First-principles data

formula  space group  case  functional  remark  result  experimental value
the gas-phase reaction [B(nPr)3]2 → 2 B(nPr)3  -  -  ωB97M-V//PBE0-D3(BJ)  not checked against measurements; the dimer is a loose pair  ΔH_diss(298 K) 37.7 kJ/mol; ΔG (298 K, 1 bar) -18 kJ/mol; ΔG (500 K, 1 bar) -60 kJ/mol; ΔG (700 K, 1 bar) -102 kJ/mol  -
gas-phase dissociation Cu(NMe2)⁻ → Cu + NMe2⁻  -  -  ωB97M-V//ωB97X-D3(BJ)  not checked against measurements  ΔE_diss(0 K) 2.19 eV  -
layer of Cl adatoms on tetragonal MoSi₂(110) with Mo/Si termination  -  1.25 nm² cell  r2SCAN+rVV10//rev-vdW-DF2  not checked against measurements; the surface itself rearranges  average formation energy per adsorbed species at 12.0 per square nanometre, relative to Cl₂ in the gas phase -1.53 eV  -
the first transition state in the aqueous cleavage of the Si-O bond of Si(OSiH3)2F-OSiH3 (a cluster model of SiO2) by HF2⁻  -  3 further explicit waters, etchant at 1 mol/L, associative path; at this point: Si-F forms  ωB97M-V/SMD//B3LYP-D4  -  Wiberg bond index of the Si–O bond to the leaving group 0.72; intrinsic atomic orbital (IAO) charge on the Si center 1.97 e; IAO charge q(O) of the leaving atom -1.01 e; Wiberg bond index of the forming Si–F bond 0.13  -
single Co adatom on Cu(100) with Al in a quarter of its top layer  -  -  r2SCAN+rVV10  not checked against measurements; the added element's arrangement is assumed  minimum activation energy for surface diffusion by hopping 0.664 eV  -
tetragonal perovskite BaO₃Ti  -  cobalt at the barium position  DD-RSH-CAM  the perfect host is probably unstable at 0 K; this method missed its lab check on levels  ZPL (e⁻ capture at q = +1) 2.87 eV; relaxation energy for electron capture in charge state +1 1.22 eV; mean energy of the phonons coupled to electron capture by a center of charge +1 71 meV; lower bound on the HR factor for electron capture at charge +1 17.2; classical energy barrier to non-radiative electron capture by the defect in charge state +1 0.55 eV; peak emission energy E_em for electron capture at charge +1 (if radiative) 1.64 eV  -
Be and Si co-doped wurtzite AlN (16.7% and 16.7% of cation sites, respectively)  -  stress-free, one quasi-random Al32Be8Si8N48 cell  DFT (LDA)  the same calculation in r2SCAN+rVV10 missed its lab check  high-frequency relative permittivity ε_∞ perpendicular to c 4.55; ε_∞ parallel to c 4.77  -
pristine (100) surface of TiN  -  reaction HfCl4 → HfCl3* + Cl* at a full inhibitor layer of butylphosphonic acid (bound by BuPO3H2 → PC4H10O3* + ½ H2; 5.6 per nm²), 1.78 nm² cell, gas at 10 Pa  transition-state theory on r2SCAN+rVV10  not checked against measurements; from a constrained structure, not a true saddle; its electronic state is in doubt; with estimated vibrations  lg(A/s⁻¹) for the forward reaction of the adsorbed reactant, T = 250 °C 11.6; log10 of the first-order rate constant for reaction of the adsorbed species, in s⁻¹, at 250 °C -61.4  -
hydroxylated (1̄11) face of monoclinic-phase ZrO₂ bearing 4.5 bridging OH groups per square nanometer  -  surface Zr atom (bonded to 6 O, and to S of the adsorbate; 1.8 Å below the adsorbate-free surface's top heavy atom; one of 2 alike) beside reacted H2S (split into SH (on Zr) and H (on O)), coverage 0.75 per nm²  HSE06 ΔSCF on r2SCAN+rVV10 geometries  its lab check passed, but had no case like this; its calibration, in a metal, may not carry over; other products may be lower; less sure for a transition metal in a compound  zirconium 3d5/2 ionisation energy referred to the adsorbate-free surface's vacuum level after calibration against a single measured line 186.10 eV  -
amorphous Si3N4 with 4.3 NH2 and 4.3 NH per nm²  -  reaction [CHO2]* + Mo(CO)6 → [CHO2]Mo(CO)5* + CO at a full inhibitor layer of HCOOH (bound by HCOOH + NH2* → CHO2* + NH3; 4.3 per nm²), less one molecule per cell,, 1.16 nm² cell, gas at 10 Pa  transition-state theory on r2SCAN+rVV10  not checked against measurements; its edge-sharing tetrahedra may be unusually reactive; one patch of a glass that a learned potential made; the slab has a lower form; with estimated vibrations  Arrhenius activation energy of the reaction from the adsorbed state at 250 °C 1.26 eV; lg(A/s⁻¹) for the forward reaction of the adsorbed reactant, T = 250 °C 13.3; log10 of the first-order rate constant for reaction of the adsorbed species, in s⁻¹, at 250 °C 1.1; log10 of the back-reaction rate constant in s⁻¹ at 250 °C 7.5; Arrhenius-form activation energy for release of the gaseous product from the surface at 250 °C 0.15 eV; log10(A_des / s⁻¹) for the gaseous product at 250 °C 14.4  -
amorphous InGaZnO4 of low density (5.53 g/cm³)  -  O atom (bonded to 3 In and 1 Zn at 2.12 to 2.22 Å), defect-free, quenched sample 3  DFT-r2SCAN  such values missed their lab check; a learned potential made the glass  ¹⁷O QCC (C_Q) -1.99 MHz; quadrupole asymmetry parameter η 0.87  -
a-SiO₂ with a surface OH coverage of 4.1 per nm²  -  reaction Mo(cht)(CO)3 → Mo(cht)(CO)2* + CO (Mo(cht)(CO)3 = tricarbonyl(cycloheptatriene)molybdenum) at a full inhibitor layer of butylphosphonic acid (bound by BuPO3H2 + OH* → PC4H10O3* + H2O; 3.4 per nm²), 1.45 nm² cell  HSE06-D3(BJ)//r2SCAN+rVV10  not checked against measurements; from a constrained structure, not a true saddle; one patch of a glass that a learned potential made; the slab has a lower form  saddle-point energy relative to the isolated reactants 3.33 eV; activation barrier relative to the adsorbed state 4.11 eV; E_TS(inhibited) − E_TS(uninhibited), each at its best site 2.76 eV  -
ScAl7N8  Cm  P on Sc's site, an ordered alloy  r2SCAN with HSE06 band edges  the host's gap may be too narrow  (2+/0) CTL above the VBM 4.30 eV; (2+/0) CTL below the CBM 1.04 eV  -
Si2ON2  Cmc21  Y on Si's site  DFT-HSE06  -  nearest-neighbor Y-O distance (charge state +3) 2.06 Å; Δr(Y) from the lattice site, q = +3 2.47 Å; nearest-neighbor Y-O distance (charge state 0) 2.03 Å; Δr(Y) from the lattice site, q = 0 0.86 Å; nearest-neighbor Y-O distance (charge state -1) 2.03 Å; Δr(Y) from the lattice site, q = -1 0.39 Å  -
P substituting for Ti at the coincidence interface of C54 TiSi2(001) with Ti-terminated TiN(111)  -  one solute atom per 1.38 nm², matched at 7:19 surface cells, rotated by 4.2°, TiN strained by -3.1% and -3.6%, with a the shortest axis and c the longest  DFT-PBEsol  the same calculation in r2SCAN missed its lab check; an idealized interface, with no sites tried inside the TiN; the host has moments that may be an artifact; the interface was relaxed in a higher electronic state; the conductor would break within itself first  Rice-Wang embrittlement energy per solute atom, signed negative for embrittlers and positive for cohesion enhancers, solute ending up on the TiSi₂ fracture surface -0.78 eV  -
Mg and Ti co-doped wurtzite Al₀.₆₇Sc₀.₃₃N (4.17% and 4.17% of cation sites, respectively)  -  stress-free, one quasi-random Al28Sc16Ti2Mg2N48 cell  r2SCAN+rVV10  -  average Born dynamical charge of Al transverse to the c axis 2.67 e; mean c-axis Born effective charge of Al 2.78 e; average Born dynamical charge of Sc transverse to the c axis 3.00 e; mean c-axis Born effective charge of Sc 3.27 e; average Born dynamical charge of Ti transverse to the c axis 3.50 e; mean c-axis Born effective charge of Ti 4.08 e  -
CTa  Fm3̄m  copper at the carbon position  optB86b-vdW on r2SCAN geometries  not checked against measurements  defect formation energy of dissolved Cu, carbon chemical potential from diamond, Cu from its bulk 3.17 eV  -
4H-SiC  P63mc  B on Si's site, 4H polytype, charge -1, C3v symmetry, local vibrational mode: the 3rd highest of 3, mostly of atoms other than the defect's B, in a phonon gap  DFT-r2SCAN  -  kinetic energy fraction of the mode localized on a C neighbor at 1.79 Å from the defect B 0.45; greater of the fractional contributions to the mode kinetic energy from the 2 C neighbours 1.77 Å away from the B of the defect 0.10; lower of the kinetic energy distribution (KED) fractions for the 2 carbon atoms 1.77 Å from the defect's boron 0.07; mode kinetic energy fraction on the defect B 0.06  -
step in which adsorbed NH₂ and adsorbed O react to give adsorbed NH and adsorbed OH on Mo(111)  -  -  harmonic transition-state theory on r2SCAN+rVV10//rev-vdW-DF2  the same calculation in rev-vdW-DF2 missed its lab check on barriers  log₁₀(k_1/s⁻¹), forward step, per site with θ = 1 for each adsorbed reactant, T = 200 °C 5.3; log₁₀(k_1/s⁻¹), forward step, per site with θ = 1 for each adsorbed reactant, T = 300 °C 6.6; log₁₀(k_1/s⁻¹), forward step, per site with θ = 1 for each adsorbed reactant, T = 400 °C 7.5; log10 of the reverse rate constant in s⁻¹ at 300 °C, per site at unit coverages 9.4  -
bare Ru(0001)  -  C atom (in C2H5Ga; bonded to 2 H, C and Ga) of reacted GaEt3 (split into C2H5Ga (on Ru) and 2 × C2H5 (on Ru)), coverage 0.99 per nm²  RPBE ΔSCF on r2SCAN+rVV10 geometries  its lab check passed, but had no case like this; other products may be lower  binding energy of the C 1s photoemission line (zero at the Fermi level, calibrated using one measured line) 283.87 eV  -
antipolar orthorhombic Pbca Hf₀.₅Zr₀.₅O₂ with cation fractions of 3.12% gallium and 3.12% tantalum  -  stress-free, one quasi-random Hf15Zr15GaTaO64 cell  HSE06 on r2SCAN+rVV10 geometries  not checked against measurements  ΔE_HOMO relative to the polar Pca2_1 phase, aligned at the anions -0.09 eV; lowest unoccupied level relative to that of the polar Pca21 phase, aligned at the anions -0.11 eV  -
gaseous WO2F2  -  name: difluorodioxotungsten  r2SCAN-D4//ωB97X-D3(BJ)  not checked against measurements  vertical ionisation energy (VIE) 11.95 eV; adiabatic ionisation potential (AIP) 11.67 eV; vertical electron affinity 0.44 eV; AEA 1.55 eV; anion vertical electron detachment energy (VEDE) 2.59 eV  -
reaction Rh(acac)(CO)2(g) → Rh(s) + 3/2 C2H2(g) + 4 CO(g) + 2 H2(g)  -  acac: acetylacetonate  ωB97M-V with measured sublimation enthalpies  this method missed its lab check  change in enthalpy on reaction, ΔH, at 298 K 5.53 eV  -
fluorinated β-Ga2O3(010), with 2.9 terminal F and 8.7 bridging F per nm²  -  surface F atom (bonded to 2 Ga; 0.2 Å below the surface's top heavy atom; one of 4 alike)  PBEsol ΔSCF on r2SCAN+rVV10 geometries  its lab check passed, but had no case like this; the surface is metastable, as it has a lower form  F 1s core-electron binding energy (CEBE) relative to vacuum after calibration to a single measured line 692.16 eV  -
the reaction CH3CH* → CH3* + CH* on Si-terminated PtSi(011) (axes b < a < c)  -  -  harmonic transition-state theory on optB88-vdW//rev-vdW-DF2  the same calculation in rev-vdW-DF2 missed its lab check on barriers; the surface itself rearranges  log10 of the reverse rate constant in s⁻¹ at 300 °C, per site at unit coverages -7.9  -
OH-terminated α-Al₂O₃(0001) with 15.3 bridging OH nm⁻²  -  band of the bend of OH bonded to Hf (mixed with the bend of OH bonded to two Al; one mode per cell) at the reacting site after the step O-HfCl3* + H2O → O-HfCl2(OH)* + HCl (earlier: HfCl4 binds at O-H and loses Cl as HCl), 1.4 nm² cell  r2SCAN+rVV10  not checked against measurements; the product may have lower forms; less sure, as it couples to atoms that were held  I_IR per cell (E ⊥ surface) 1.4 km/mol  -
reaction of RhH(CO)₄ with HCl to form RhCl(CO)₄ and H₂ in the gas phase  -  -  PW6B95-D3(BJ)//ωB97X-D3(BJ)  the same calculation in ωB97M-V missed its lab check on transition metals' reaction enthalpies  ΔH of reaction at 298 K 1.6 kJ/mol  -
aqueous-phase addition reaction [WO₃F(OH)]²⁻ + HF → [WO₂F₂(OH)₂]²⁻  -  -  r2SCAN-D4/SMD//B3LYP-D4 with 12 explicit outer waters  not checked against measurements, and ωB97M-V/SMD's mean absolute error on binding constants is 1.8 log units; a structure keeps a stray imaginary mode  decimal logarithm of the equilibrium constant K at 25 °C 4.9  -
Si₃Ti₅  P6₃/mcm  (101̄1)-oriented surface, outer planes as cut: Ti2/Si/Ti/TiSi at depths of 0.0/0.6/0.7/1.0 Å  rev-vdW-DF2  not checked against measurements  WF 3.81 eV  Si3Ti5 (P63/mcm): work function = 3.71 eV
gas-phase reaction ZnMe(nPr) → ZnHMe + propene  -  -  CCSD(T)//PBE0-D3(BJ)  not checked against measurements  enthalpy of activation at 298 K (one step) 182.4 kJ/mol  -
gaseous GaCl2(NHtBu)⁻  -  doublet, anion of: (tert-butylamido)dichlorogallium  ωB97X-D3(BJ)  -  ZPE 3.807 eV  -
reactant complex of the gas-phase reaction Al(CH3CH(CH3)O)(CH3)2 + cyclo[OSiH2OSiH2OSiH2OSiH2] → Al(OSiH2OSiH2OSiH2OSiH2OCH(CH3)2)(CH3)2  -  singlet; second reactant: a molecular model of a siloxane ring of four Si; surface modeled: silica  ωB97X-D3(BJ)  -  Al–O distance (bond broken in the reaction) 1.76 Å; Mayer bond order of the Al–O bond broken in the reaction 0.91; Si–O distance (bond broken in the reaction) 1.70 Å; Mayer bond order of the Si–O bond broken in the reaction 0.90; aluminum–oxygen distance for the bond that the reaction forms 1.98 Å; Mayer bond order of the Al–O bond formed in the reaction 0.44  -